DFT results

Compound  System  Functional  Remark  Result
CO-covered Al-terminated NiAl(100)  periodic surface cell of 1.0 square nanometres  RPBE//rev-vdW-DF2  not checked against measurements; at best metastable in rev-vdW-DF2; a forced packing, past saturation  average binding energy per adsorbate at 14.1 per nm², with negative meaning bound -0.09 eV; average binding energy per adsorbate at 16.1 per nm², with negative meaning bound 0.26 eV
an adlayer of CO on Si/Ti-terminated Ti5Si3(0001)  1.44 nm² cell  r²SCAN+rVV10//rev-vdW-DF2  not checked against measurements; run without spin, with rev-vdW-DF2's change with spin added; the program warned about an electronic state  average binding energy per adsorbate at 0.7 per nm², with negative meaning bound -2.76 eV
adsorbed AlCl on the Al/Ru-terminated (110) surface of RuAl  periodic surface cell of 1.01 square nanometres  r²SCAN+rVV10//rev-vdW-DF2  not checked against measurements; the slab's lower magnetic state isn't used  average binding energy per adsorbate at 1.0 per nm², with negative meaning bound -3.54 eV; average binding energy per adsorbate at 7.9 per nm², with negative meaning bound -4.03 eV; average binding energy per adsorbate at 8.9 per nm², with negative meaning bound -3.91 eV; average binding energy per adsorbate at 9.9 per nm², with negative meaning bound -3.78 eV; average binding energy per adsorbate at 10.9 per nm², with negative meaning bound -3.51 eV; average binding energy per adsorbate at 11.8 per nm², with negative meaning bound -3.27 eV